## CaAg2 [P6/mmm]
r²SCAN results
ωp: 5.95 eV
√⟨v_F²⟩: 9.47 ×10⁵ m/s
λ × ρ0: 13.5 ×10⁻¹⁶ Ω m²
lowest plasma frequency ωp: 5.00 eV
max. plasma freq.: 6.37 eV
ρ × λ (best axis): 11.9 ×10⁻¹⁶ Ω m²

## Pd₆CuSb [P4/mmm, #123]
r²SCAN results
ωp: 3.92 eV
√⟨v_F²⟩: 3.76 ×10⁵ m/s
λ × ρ0: 13.4 ×10⁻¹⁶ Ω m²
lowest plasma frequency ωp: 3.62 eV
max. plasma freq.: 4.46 eV
ρ × λ (best axis): 9.97 ×10⁻¹⁶ Ω m²

## Sc₃Ir₃Ge₂B [P6̄2m, #189]
r²SCAN results
ωp: 4.98 eV
√⟨v_F²⟩: 6.91 ×10⁵ m/s
λ × ρ0: 14.6 ×10⁻¹⁶ Ω m²
lowest plasma frequency ωp: 1.73 eV
max. plasma freq.: 8.27 eV
ρ × λ (best axis): 5.55 ×10⁻¹⁶ Ω m²

## Rb2U2VSe6 [C2/m]
r²SCAN+rVV10 results
ωp: 0.58 eV
√⟨v_F²⟩: 1.50 ×10⁵ m/s
λ × ρ0: 234 ×10⁻¹⁶ Ω m²
lowest plasma frequency ωp: 0.04 eV
max. plasma freq.: 0.95 eV
ρ × λ (best axis): 91.6 ×10⁻¹⁶ Ω m²

## MgCu₉Sb₂ [R3̄m, #166]
r²SCAN results
ωp: 4.04 eV
√⟨v_F²⟩: 6.23 ×10⁵ m/s
λ × ρ0: 19.8 ×10⁻¹⁶ Ω m²
lowest plasma frequency ωp: 3.69 eV
max. plasma freq.: 4.66 eV
ρ × λ (best axis): 15.4 ×10⁻¹⁶ Ω m²

## Y₄Mg₃ [P6/mmm, #191]
r²SCAN results
ωp: 3.62 eV
√⟨v_F²⟩: 3.08 ×10⁵ m/s
λ × ρ0: 12.5 ×10⁻¹⁶ Ω m²
lowest plasma frequency ωp: 2.92 eV
max. plasma freq.: 3.92 eV
ρ × λ (best axis): 11.3 ×10⁻¹⁶ Ω m²

## La₃Ir₈In [R3m, #160]
r²SCAN results
ωp: 2.55 eV
√⟨v_F²⟩: 2.01 ×10⁵ m/s
λ × ρ0: 16.3 ×10⁻¹⁶ Ω m²
lowest plasma frequency ωp: 2.50 eV
max. plasma freq.: 2.57 eV
ρ × λ (best axis): 15.9 ×10⁻¹⁶ Ω m²

## Ti₂Pd [Cmcm, #63]
r²SCAN results
ωp: 2.26 eV
√⟨v_F²⟩: 1.99 ×10⁵ m/s
λ × ρ0: 21.4 ×10⁻¹⁶ Ω m²
lowest plasma frequency ωp: 1.69 eV
max. plasma freq.: 2.52 eV
ρ × λ (best axis): 17.2 ×10⁻¹⁶ Ω m²

## Sr₂IrCuC [P4/mmm, #123]
r²SCAN results
ωp: 4.22 eV
√⟨v_F²⟩: 6.71 ×10⁵ m/s
λ × ρ0: 19.5 ×10⁻¹⁶ Ω m²
lowest plasma frequency ωp: 2.10 eV
max. plasma freq.: 6.68 eV
ρ × λ (best axis): 8.05 ×10⁻¹⁶ Ω m²

## Pd₂Ge [P4/nmm, #129]
r²SCAN results
ωp: 3.27 eV
√⟨v_F²⟩: 5.74 ×10⁵ m/s
λ × ρ0: 30.2 ×10⁻¹⁶ Ω m²
lowest plasma frequency ωp: 2.83 eV
max. plasma freq.: 3.47 eV
ρ × λ (best axis): 26.0 ×10⁻¹⁶ Ω m²

## Am₇O₁₂ [R3̄, #148]
r²SCAN results
ωp: 0.57 eV
√⟨v_F²⟩: 0.78 ×10⁵ m/s
λ × ρ0: 124 ×10⁻¹⁶ Ω m²
lowest plasma frequency ωp: 0.52 eV
max. plasma freq.: 0.67 eV
ρ × λ (best axis): 97.9 ×10⁻¹⁶ Ω m²

## SrCu₂GeP [I4mm, #107]
r²SCAN results
ωp: 4.52 eV
√⟨v_F²⟩: 7.66 ×10⁵ m/s
λ × ρ0: 18.8 ×10⁻¹⁶ Ω m²
lowest plasma frequency ωp: 3.91 eV
max. plasma freq.: 4.80 eV
ρ × λ (best axis): 17.3 ×10⁻¹⁶ Ω m²

## TaV4Ru5 [P4/mmm]
r²SCAN results
ωp: 4.19 eV
√⟨v_F²⟩: 3.20 ×10⁵ m/s
λ × ρ0: 10.4 ×10⁻¹⁶ Ω m²
lowest plasma frequency ωp: 2.51 eV
max. plasma freq.: 4.81 eV
ρ × λ (best axis): 7.99 ×10⁻¹⁶ Ω m²

## La₂Mn₃FeGe₄ [P4̄m2, #115]
r²SCAN results
ωp: 1.16 eV
√⟨v_F²⟩: 1.71 ×10⁵ m/s
λ × ρ0: 70.5 ×10⁻¹⁶ Ω m²
lowest plasma frequency ωp: 0.61 eV
max. plasma freq.: 1.36 eV
ρ × λ (best axis): 51.0 ×10⁻¹⁶ Ω m²

## Sc5Mg4Ga [P4/mmm]
r²SCAN results
ωp: 2.89 eV
√⟨v_F²⟩: 3.01 ×10⁵ m/s
λ × ρ0: 19.9 ×10⁻¹⁶ Ω m²
lowest plasma frequency ωp: 2.60 eV
max. plasma freq.: 3.03 eV
ρ × λ (best axis): 17.9 ×10⁻¹⁶ Ω m²

## Pt₂IrS₆ [C2/m, #12]
r²SCAN+rVV10 results
ωp: 1.79 eV
√⟨v_F²⟩: 2.23 ×10⁵ m/s
λ × ρ0: 39.2 ×10⁻¹⁶ Ω m²
lowest plasma frequency ωp: 1.13 eV
max. plasma freq.: 2.31 eV
ρ × λ (best axis): 24.9 ×10⁻¹⁶ Ω m²

## TiTa₂P [Cmcm, #63]
r²SCAN results
ωp: 3.75 eV
√⟨v_F²⟩: 4.27 ×10⁵ m/s
λ × ρ0: 16.0 ×10⁻¹⁶ Ω m²
lowest plasma frequency ωp: 3.72 eV
max. plasma freq.: 3.82 eV
ρ × λ (best axis): 15.3 ×10⁻¹⁶ Ω m²

## Ac₂IrBr [R3̄m, #166]
r²SCAN+rVV10 results
ωp: 2.33 eV
√⟨v_F²⟩: 5.19 ×10⁵ m/s
λ × ρ0: 48.9 ×10⁻¹⁶ Ω m²
lowest plasma frequency ωp: 0.93 eV
max. plasma freq.: 2.77 eV
ρ × λ (best axis): 35.0 ×10⁻¹⁶ Ω m²

## Mg₃Pd₂In [P4/mmm, #123]
r²SCAN results
ωp: 6.76 eV
√⟨v_F²⟩: 9.68 ×10⁵ m/s
λ × ρ0: 11.8 ×10⁻¹⁶ Ω m²
lowest plasma frequency ωp: 6.62 eV
max. plasma freq.: 7.04 eV
ρ × λ (best axis): 11.7 ×10⁻¹⁶ Ω m²

## CrCo₆Ga₅ [Cmmm, #65]
r²SCAN results
ωp: 2.98 eV
√⟨v_F²⟩: 3.09 ×10⁵ m/s
λ × ρ0: 18.6 ×10⁻¹⁶ Ω m²
lowest plasma frequency ωp: 1.94 eV
max. plasma freq.: 3.86 eV
ρ × λ (best axis): 11.7 ×10⁻¹⁶ Ω m²

## Sr₂Sc₂Sn₂O [I4/mmm, #139]
r²SCAN results
ωp: 0.85 eV
√⟨v_F²⟩: 4.00 ×10⁵ m/s
λ × ρ0: 339 ×10⁻¹⁶ Ω m²
lowest plasma frequency ωp: 0.26 eV
max. plasma freq.: 1.03 eV
ρ × λ (best axis): 241 ×10⁻¹⁶ Ω m²

## Ba₂NiAu₆Ge [R3̄m, #166]
r²SCAN results
ωp: 3.96 eV
√⟨v_F²⟩: 6.08 ×10⁵ m/s
λ × ρ0: 20.3 ×10⁻¹⁶ Ω m²
lowest plasma frequency ωp: 3.57 eV
max. plasma freq.: 4.13 eV
ρ × λ (best axis): 19.0 ×10⁻¹⁶ Ω m²

## Ca2Ag3Au2 [C2/m]
r²SCAN results
ωp: 5.02 eV
√⟨v_F²⟩: 8.09 ×10⁵ m/s
λ × ρ0: 16.7 ×10⁻¹⁶ Ω m²
lowest plasma frequency ωp: 4.80 eV
max. plasma freq.: 5.31 eV
ρ × λ (best axis): 15.5 ×10⁻¹⁶ Ω m²

## YScTe₂ [R3̄m, #166]
r²SCAN+rVV10 results
ωp: 4.94 eV
√⟨v_F²⟩: 6.26 ×10⁵ m/s
λ × ρ0: 13.3 ×10⁻¹⁶ Ω m²
lowest plasma frequency ωp: 4.91 eV
max. plasma freq.: 4.96 eV
ρ × λ (best axis): 13.2 ×10⁻¹⁶ Ω m²